BeHgZn2Se4 (R3m); HSE; calculated smallest direct gap 1.342 eV
SnPt3Te8 (P-3m1), +1% biaxial strain in the (0001) plane; HSE06+D3(BJ); calculated band gap 0.00 eV
ordered HfSi0.5Ge0.5O4 (I-4m2, #119); r²SCAN; hole mass (harmonic mean over directions) 2.619 m_e; median energy of the optical transitions 10.24 eV
Hf4NbFe5 (P4/mmm, #123), spin-paired calculation; GGA-PBEsol; volume 14.6 Å³/atom